Calculated properties

We ran DFT (r2SCAN) on CdZnAsBr [Pmma] and found that its calculated E_gap is 1.53 eV. When AgGaI4 [I-4] is calculated with hybrid DFT (HSE06), the calculated E_gap is 3.32 eV. When SrWO4 [P21/c] is calculated with hybrid DFT (HSE06), the calculated E_gap is 5.38 eV. We ran DFT (r2SCAN) on spinel Al2CdS4 and found that its calculated E_gap is 3.02 eV. In the lab, Al2CdS4 (tetragonal, I-4) shows a band gap of 4.2 eV (approximate). We ran hybrid DFT (HSE06) on HgCu2GeTeSe3 [Cm, #8] and found that its calculated E_gap is 0.48 eV. When In2MgSe2S2 [R-3m, #166] is calculated with hybrid DFT (HSE06), the calculated E_gap is 2.13 eV. When Li3CuO3 [P42/mnm] (start: r²SCAN) is calculated with GW (G0W0@r2SCAN), the calculated E_gap is 3.29 eV. Experiment gives Li3CuO3 (phase not stated) a band gap of 0.88 eV (298 K, n-type). When thortveitite-type Ca2As2O7 is calculated with DD-RSH-CAM with spin-orbit coupling, the calculated E_gap is 8.20 eV. We ran DFT (r2SCAN) on Tb3Si2S8I [C2/c] (remark: 4f levels left out) and found that its calculated E_gap is 2.86 eV. When ordered AgIn0.5Ga0.5TeSe [C2, #5] is calculated with r2SCAN+rVV10, the calculated E_gap is 0.65 eV. When Sc6SiSe5 [C2/m, #12] is calculated with hybrid DFT (HSE06), the calculated E_gap is 0.00 eV. We ran r2SCAN+rVV10 on InIrTb [P-62m, #189] (remark: 4f levels left out) and found that its calculated E_gap is 0.00 eV. When Zr5SiSb3 [P63/mcm, #193] is calculated with DFT (r2SCAN), the calculated E_gap is 0.00 eV. When InPrO3 [P63cm, #185] is calculated with DFT (r2SCAN) (remark: 4f levels left out), the calculated E_gap is 2.65 eV. When AlSiTe [R-3m] is calculated with G0W0 with spin-orbit coupling, the calculated E_gap is 1.74 eV. We ran DFT (r2SCAN) on V8ZnCa7O16 [C2/m, #12] and found that its calculated E_gap is 1.26 eV. When ZrZnAg2Se4 [I-4, #82] (no spin) is calculated with r2SCANh, the calculated E_gap is 2.20 eV. When Sb4TeS2 [R-3m, #166] is calculated with optB88-vdW, the calculated E_gap is 0.00 eV. When Nd2BaS4 [Pnma, #62] is calculated with an optimally tuned hybrid (remark: 4f levels left out), the calculated E_gap is 3.14 eV. We ran DD-r2SCANH with spin-orbit coupling on NbNaS2 [P63/mmc, #194] and found that its calculated E_gap is 1.21 eV. When ScAlCO [P63mc] is calculated with hybrid DFT (HSE06), the calculated E_gap is 2.20 eV. When AgC2O2 [P21/c, #14] is calculated with hybrid DFT (HSE06), the calculated E_gap is 2.78 eV. We ran hybrid DFT (HSE06) on CuSbTe [Pnma, #62] and found that its calculated E_gap is 0.34 eV. We ran hybrid DFT (HSE06) on LuSmO3 [Pnma, #62] (remark: 4f levels left out) and found that its calculated E_gap is 6.11 eV.